First-principles data

| compound | space group | system | method | remark | energy of substitution [eV] |
|---|---|---|---|---|---|
| titanium molybdenum silicide (TiMoSi) | P31m | hafnium on the titanium site, substitution level 1/9 | DFT (PBEsol) | - | -0.02 |
| Se5TaTe3W3 | P3m1 | phosphorus on the selenium site (site 1 of 5), substitution level 1/15 | rMS-RPBEl | doubtful: it includes the strain energy of another functional's geometry | 1.08 |
| La5Co2Sn | Fmmm | Fe substituting for Co, 1 in 8 | DFT (r2SCAN) | doubtful: it includes the strain energy of another functional's geometry | 0.91 |
| nickel monosilicide | Pmmn | tin on the silicon site, substitution level 1/16 | MS1 | doubtful: it includes the strain energy of another functional's geometry | 1.50 |
| intermetallic Ta7Mo | P-1 | vanadium on the tantalum site (next to 4 Mo and 4 Ta), substitution level 1/28 | hybrid DFT (HSE06) | - | 0.46 |
| strontium palladium bismuth oxide (SrPdBi2O6) | R3 | antimony on the bismuth site (site 2 of 2), substitution level 1/8 | DFT (r2SCAN) | doubtful: the cells may differ in a second way, such as a distortion that only some of them made, so their differences needn't come from the stated change | 0.06 |
| intermetallic MnFeCo3Ni3 | Pmmm | copper on the manganese site, substitution level 1/4 | r2SCAN+rVV10 | doubtful: it includes the strain energy of another functional's geometry | 0.89 |
| Ti2InN | P63/mmc | B substituting for N, 1 in 8 | DFT (r2SCAN) | - | 2.26 |
| CaNb2Ru3 | P4/mmm | Zr substituting for Nb, 1 in 8 | DFT (r2SCAN) | - | -0.72 |
| intermetallic Ti2Sn | P63/mmc | bismuth on the titanium site (11-fold site), substitution level 1/24 | DFT (LDA) | doubtful: it includes the strain energy of another functional's geometry | 2.98 |
| sodium indium phosphide (NaInP) | C2/m | silicon on the phosphorus site, substitution level 1/12 | PET-MAD-S 1.6 (machine-learned potential) | - | 1.48 |
| Cl5Cs2NbSe | I4mm | tellurium on the selenium site, substitution level 1/4 | r2SCAN+D3(BJ)-ATM | - | 0.95 |
| Mo3ReS6Se2 | Imm2 | vanadium on the molybdenum site (next to 6 S), substitution level 1/6 | r2SCAN+D3(BJ)-ATM | - | -1.45 |
| δ-tungsten carbide | - | rhenium on the tungsten site, substitution level 1/18 | vdW-DF-cx | doubtful: it includes the strain energy of another functional's geometry | 0.21 |
| beta-F6Na2Th | - | oxygen on the fluorine site (3-fold site), substitution level 1/18 | r2SCAN+D3(BJ)-ATM | - | 4.05 |
| sodium ruthenium hydride (Na4RuH6) | R-3c | rhenium on the ruthenium site, substitution level 1/4 | hybrid DFT (HSE06) | doubtful: it includes the strain energy of another functional's geometry | 2.34 |
| GaPSe4 | P-42c | S substituting for Se, 1 in 32 | DFT (LDA) | doubtful: it includes the strain energy of another functional's geometry | -0.35 |
| ordered Sc0.375Ga0.125Al0.5N | Cm | titanium on the scandium site (site 1 of 3), substitution level 1/6 | DFT (PBEsol) | - | 1.35 |
| In3Al4As5Sb2 | Cm | Pb substituting for In (site 2 of 3), 1 in 9 | DFT (LDA) | doubtful: it includes the strain energy of another functional's geometry | 1.31 |
| Ag2GeHgSTe3 | Cm | phosphorus on the sulfur site, substitution level 1/4 | DFT (r2SCAN) | - | 1.14 |
| ordered LaZn2Ga0.5Al1.5 | C222 | yttrium on the lanthanum site, substitution level 1/6 | DFT (r2SCAN) | - | 0.35 |
| intermetallic Mg3RuPd2Sn3 | P-62m | gallium on the tin site, substitution level 1/9 | hybrid DFT (HSE06) | - | -0.09 |
| Mg5Ni | P-62m | Sn substituting for Mg (next to 10 Mg and 2 Ni), 1 in 30 | SOGGA | doubtful | -0.78 |
| intermetallic RuPtNiAl3 | P4mm | lead on the platinum site, substitution level 1/4 | hybrid DFT (HSE06) | - | 5.04 |
| niobium sulfide (Nb3S4) | P-3m1 | molybdenum on the niobium site (site 1 of 2), substitution level 1/12 | DFT (r2SCAN) | doubtful: it includes the strain energy of another functional's geometry | 1.40 |
| hexagonal lanthanum(III) bromide | - | selenium on the bromine site, substitution level 1/18 | DFT (PBEsol) | - | 2.38 |
| Cd3Zn3S5Se | P1 | Al substituting for Zn (site 1 of 3), 1 in 6 | PET-OMat-S (machine-learned potential) | - | 0.21 |
| LaZrSi | P4/nmm | Hf substituting for Zr, 1 in 8 | optPBE-vdW | doubtful: it includes the strain energy of another functional's geometry | 0.15 |
| AuBa2BrO2 | R-3m | tellurium on the bromine site, substitution level 1/4 | SevenNet-0 (machine-learned potential) | - | 2.17 |
| intermetallic Pt2Ni3CuAl6 | Cm | gold on the platinum site (next to 8 Al, 1 Cu, 4 Ni and 1 Pt), substitution level 1/6 | OFR2 | doubtful: it includes the strain energy of another functional's geometry | 1.56 |
| intermetallic MgLa3Bi5 | P63/mcm | cadmium on the bismuth site (8-fold site), substitution level 1/20 | DFT (PBEsol) | - | 0.45 |
| intermetallic AgCuAu2Sn2 | C2/m | cadmium on the silver site, substitution level 1/6 | SevenNet-l3i5 (machine-learned potential) | - | -0.05 |